Calculations on the reaction HfCl4 → HfCl3* + Cl* at a full inhibitor layer of aniline (bound by aniline → C6H6N* + ½ H2; 4.0 per nm²) on Ru(0001) with a (2×2) overlayer of 0.25 ML O in hcp hollow sites (1.76 nm² periodic slab, gas held at 10 Pa) with transition-state theory on r²SCAN+rVV10 (remark: not checked against measurements; an inhibitor lifts off the surface, over an unknown barrier; from a constrained structure, not a true saddle; includes a rearrangement of the surface; the inhibitors move aside, over an unknown barrier; the top may be a constrained point on the way into the layer; with estimated vibrations) yield a Arrhenius activation energy of the reaction from the adsorbed state (250 °C) of 0.81 eV, a log10 of the prefactor of the reaction from the adsorbed state in s⁻¹ (250 °C) of 12.7, a log10 of the rate constant of the reaction from the adsorbed state in s⁻¹ (250 °C) of 4.9 and a log10 of the forward rate per site in s⁻¹, ignoring the reverse reaction (250 °C) of -4.4. Calculations on the reaction O-H* + HfCl4 → O-HfCl3* + HCl at a full inhibitor layer of pivalic acid (bound by tBuCOOH + OH* → C5H9O2* + H2O; 3.3 per nm²), less one molecule per cell, on amorphous HfO2 with 6.7 OH per nm² (1.19 nm² cell) with optB88-vdW//r²SCAN+rVV10 (remark: not checked against measurements; one patch of a glass that a learned potential made) yield a reaction energy (from the separated reactants to the separated products) of -0.69 eV. With transition-state theory on r²SCAN+rVV10, we obtain for the reaction HfCl4 → HfCl4 (which only trades Cl with the surface, and is left with no bond to it) on β-Si3N4(0001) slab with surface densities of 6.0 nm⁻² for Cl and 6.0 nm⁻² for NH (1.50 nm² periodic slab, gas held at 10 Pa) (remark: this method missed its lab check on sticking probabilities; a product has no bond to the surface, and might desorb) a log10 of the reverse rate constant in s⁻¹ (250 °C) of -4.0. Calculations on the reaction [C6H6N]* + RuCpEt(CO)2 → Et* + [C6H6N]Ru(C5H5)(CO)2 (RuCpEt(CO)2 = dicarbonyl(cyclopentadienyl)(ethyl)ruthenium) at a full inhibitor layer of aniline (bound by aniline → C6H6N* + ½ H2; 5.4 per nm²), less one molecule per cell, on bare Cu(111) surface (A = 1.48 nm² per cell) with rev-vdW-DF2//r²SCAN+rVV10 (remark: not checked against measurements; a lower path may exist; a surface atom is drawn up, over an unknown barrier; from a constrained structure, not a true saddle) yield a transition-state energy (relative to the separated reactants) of 3.54 eV and an activation barrier (from the adsorbed state) of 4.06 eV. Calculations on bis(cyclopentadienyl)ruthenium adsorbed on (2×1)-reconstructed Si(100) with each dimer capped by one NH2 and one H (NH2 groups all on the same side of the row) (1.18 nm² periodic slab, gas held at 10 Pa) with transition-state theory on optB88-vdW//r²SCAN+rVV10 (remark: not checked against measurements) yield a log10 of the equilibrium fractional coverage by the intact molecule, ignoring reactions (250 °C) of -5.9. Calculations on the reaction O-H* + MoO2(acac)2 → O-MoO2(acac)* + Hacac (MoO2(acac)2 = bis(acetylacetonato)dioxomolybdenum) at a full inhibitor layer of acetylacetone (enol) (bound by Hacac + OH* → C5H7O2* + H2O; 3.6 per nm²) on amorphous Al2O3 surface with an OH density of 7.2 nm⁻² (1.11 nm² periodic slab, gas held at 10 Pa) with transition-state theory on rev-vdW-DF2//r²SCAN+rVV10 (remark: not checked against measurements; crowded by its periodic images; one patch of a glass that a learned potential made; the slab has a lower form; with estimated vibrations) yield a Arrhenius activation energy of the reaction from the adsorbed state (250 °C) of 2.55 eV and a log10 of the rate constant of the reaction from the adsorbed state in s⁻¹ (250 °C) of -14.4. Calculations on the reaction Hf(NMe2)4 → C8H23HfN4* + H* (by C-H scission; Hf(NMe2)4 = tetrakis(dimethylamido)hafnium) at a full inhibitor layer of imidazole (bound by imidazole → C3H3N2* + ½ H2; 6.1 per nm²) on bare W(110) surface (1.48 nm² periodic slab, gas held at 10 Pa) with transition-state theory on r²SCAN+rVV10 (remark: not checked against measurements; from a constrained structure, not a true saddle; the inhibitors move aside, over an unknown barrier; with estimated vibrations) yield a log10 of the prefactor of the reaction from the adsorbed state in s⁻¹ (250 °C) of 8.5 and a log10 of the rate constant of the reaction from the adsorbed state in s⁻¹ (250 °C) of -20.7. Calculations on the reaction O-[C3H9Si]* + Si(NCO)4 → O-Si(NCO)3* + [C3H9Si]NCO at a full inhibitor layer of (dimethylamino)trimethylsilane (bound by SiMe3(NMe2) + H* → SiC3H9* + C2H7N; 2.8 per nm²), less one molecule per cell, on amorphous SiO2 surface with an OH density of 4.1 nm⁻² (1.45 nm² periodic slab, gas held at 10 Pa) with transition-state theory on r²SCAN+rVV10 (remark: not checked against measurements; one patch of a glass that a learned potential made; the slab has a lower form; with estimated vibrations) yield a log10 of the net rate per site in s⁻¹, ignoring competing reactions (150 °C) of -21.2, a log10 of the net rate per site in s⁻¹, ignoring competing reactions (250 °C) of -17.7 and a log10 of the net rate per site in s⁻¹, ignoring competing reactions (350 °C) of -15.3. With rev-vdW-DF2//r²SCAN+rVV10, we obtain for the reaction [C4H9S]* + Ru(EtCp)2 → EtCp* + [C4H9S]Ru(EtCp) (Ru(EtCp)2 = bis(ethylcyclopentadienyl)ruthenium) at a full inhibitor layer of butanethiol (bound by BuSH + OH* → C4H9S* + H2O; 3.8 per nm²), less one molecule per cell, on amorphous-like RuO2 layer on Ru(0001) with 3.8 surface OH per nm² (modelling Ru's native oxide) (A = 1.57 nm² per cell) (remark: not checked against measurements; its electronic state is in doubt; one patch of a glass that a learned potential made; the reference layer relaxed to a lower form) a reaction energy (from the separated reactants to the separated products) of 3.14 eV. With rev-vdW-DF2//r²SCAN+rVV10, we obtain for an inhibitor layer of 1,3-diisopropylimidazol-2-ylidene (bound by IiPr → C9H15N2* + ½ H2) on clean TiN(100) surface (A = 1.78 nm² per cell) (remark: r2SCAN+rVV10 missed its lab check on layers' densities and losses; its electronic state is in doubt) a saturation coverage (until sites run out or further molecules gain over 0.5 eV less than the first) of 1.7 molecules per nm². Calculations on MoO2Cl2 adsorbed on H-covered Si0.5Ge0.5(100)-(2×1) in which both atoms of every dimer carry one H each (A = 1.22 nm² per cell) with HSE06-D3(BJ)//r²SCAN+rVV10 (remark: not checked against measurements; one random arrangement of the alloy) yield a molecular adsorption energy (negative if bound) of -0.67 eV. Calculations on the reaction [C4H10O3P]* + HfCl4 → Cl* + [C4H10O3P]HfCl3* at a full inhibitor layer of butylphosphonic acid (bound by BuPO3H2 → PC4H10O3* + ½ H2; 5.4 per nm²), less one molecule per cell, on bare Co(0001) surface (A = 1.47 nm² per cell) with r²SCAN+rVV10 (remark: not checked against measurements; the top may be a constrained point on the way into the layer) yield a transition-state energy (relative to the separated reactants) of 0.04 eV. Calculations on the reaction RuCp2 → C10H9Ru* + H* (by C-H scission, on the surface's metal atoms; RuCp2 = bis(cyclopentadienyl)ruthenium) on Mo(110)-(2×1)-O (0.5 ML, threefold hollow sites) (A = 1.12 nm² per cell) with rev-vdW-DF2//r²SCAN+rVV10 (remark: not checked against measurements) yield a reaction energy (from the separated reactants to the adsorbed products) of -0.72 eV. Calculations on the reaction O-H* + HfCl4 → O-HfCl3* + HCl at a full inhibitor layer of aniline (bound by aniline + OH* → C6H6N* + H2O; 3.3 per nm²), less one molecule per cell, on hydroxylated hexagonal La2O3(0001), with 10.0 OH per nm² (1.20 nm² cell, gas at 10 Pa) with transition-state theory on ωB97M-V//r²SCAN+rVV10 (remark: not checked against measurements; from a constrained structure, not a true saddle; the slab has a lower form; the surface has many forms, and lower ones may exist; the true top may be higher; with estimated vibrations) yield a log10 of the net rate per site in s⁻¹, ignoring competing reactions (150 °C) of 4.2, a log10 of the net rate per site in s⁻¹, ignoring competing reactions (250 °C) of 4.1 and a log10 of the net rate per site in s⁻¹, ignoring competing reactions (350 °C) of 4.1. With r²SCAN+rVV10, we obtain for MoOCl4 adsorbed on Ge(100)-(2×1):H with one H per dimer atom (A = 1.28 nm² per cell) (remark: an electron probably moves on adsorption) a change in the cell's dipole moment on adsorption (positive if its positive end points outward) of -0.97 e Å, a zero-point correction to the adsorption energy of 0.00 eV and a harmonic entropy of adsorption (250 °C, 1 bar) of -159 J/(mol K). With r²SCAN+rVV10, we obtain for the reaction Hf(NMe2)4 → Hf(NMe2)3* + NMe2* (Hf(NMe2)4 = tetrakis(dimethylamido)hafnium) at a full inhibitor layer of pyridine (bound by pyridine → C5H4N* + H*; 2.0 per nm²) on amorphous MoO3 with an OH density of 4.1 nm⁻², as a model of native Mo oxide (A = 1.46 nm² per cell) (remark: not checked against measurements; a surface atom is drawn up, over an unknown barrier; from a constrained structure, not a true saddle; its electronic state is in doubt; one patch of a glass that a learned potential made) a transition-state energy (relative to the separated reactants) of -0.95 eV, an activation barrier (from the adsorbed state) of 0.09 eV and a shift of the transition-state energy by the inhibitor (inhibited less uninhibited surface, each at its best site) of 0.31 eV. With transition-state theory on rev-vdW-DF2//r²SCAN+rVV10, we obtain for the reaction [C4H9S]* + MoO2Cl2 → Cl* + [C4H9S]MoO2Cl at a full inhibitor layer of butanethiol (bound by BuSH → C4H9S* + H*; 4.4 per nm²), less one molecule per cell, on bare NiSi(010) surface, indexed in Pnma with b as the shortest axis (1.13 nm² periodic slab, gas held at 10 Pa) (remark: not checked against measurements; the reference layer relaxed to a lower form; the slab has a lower form; with estimated vibrations) a log10 of the reaction probability per collision (400 °C) of -2.5. With transition-state theory on r²SCAN+rVV10, we obtain for the reaction HfCl4 → HfCl3* + Cl* at a full inhibitor layer of (dimethylamino)trimethylsilane (bound by SiMe3(NMe2) + H* → SiC3H9* + C2H7N; 2.8 per nm²), less one molecule per cell, on OH-terminated wurtzite ZnO(0001) with a bridging hydroxyl density of 5.6 nm⁻² (1.44 nm² periodic slab, gas held at 10 Pa) (remark: not checked against measurements; the polar slab has an unscreened field; with estimated vibrations) a log10 of the prefactor of the reaction from the adsorbed state in s⁻¹ (250 °C) of 12.8 and a log10 of the rate constant of the reaction from the adsorbed state in s⁻¹ (250 °C) of 7.2. With transition-state theory on rev-vdW-DF2//r²SCAN+rVV10, we obtain for H2O adsorbed on a full inhibitor layer of butanethiol (bound by BuSH → C4H9S* + ½ H2; 5.4 per nm²) on bare Pt(111) (1.67 nm² cell, gas at 10 Pa) (remark: r2SCAN+rVV10 missed its lab check on layers' densities and losses; the reference surface relaxed to a lower form) a log10 of the equilibrium fractional coverage by the intact molecule, ignoring reactions (250 °C) of -10.3. Calculations on the reaction HfCp(NMe2)3 → Hf(C5H5)(NMe2)2* + NMe2* (with further changes of bonds; HfCp(NMe2)3 = (cyclopentadienyl)tris(dimethylamido)hafnium) on amorphous InGaZnO4 with 6.9 OH per nm² (1.16 nm² cell, gas at 10 Pa) with transition-state theory on r²SCAN+rVV10 (remark: this method missed its lab check on sticking probabilities; a lower path may exist; crowded by its periodic images; one patch of a glass that a learned potential made; other bonds change too; the product can fall back, so it assumes a further step that takes 1 s; the slab has a lower form; with estimated vibrations) yield a log10 of the net rate per site in s⁻¹, ignoring competing reactions (150 °C) of -12.1, a log10 of the net rate per site in s⁻¹, ignoring competing reactions (250 °C) of -9.7, a log10 of the net rate per site in s⁻¹, ignoring competing reactions (350 °C) of -8.2 and a log10 of the net rate per site in s⁻¹, ignoring competing reactions (450 °C) of -8.9. Calculations on the reaction Mo(PhEt)2 → Mo(PhEt)* + PhEt (Mo(PhEt)2 = bis(ethylbenzene)molybdenum) on native oxide of Co metal (wurtzite CoO(0001) model, 5.7 bridging OH groups per nm²) (A = 1.40 nm² per cell) with r²SCAN+rVV10 (remark: this method missed its lab check on barriers; a lower path may exist) yield an activation barrier (from the adsorbed state) of 0.98 eV and a transition-state energy (relative to the separated reactants) of -0.14 eV.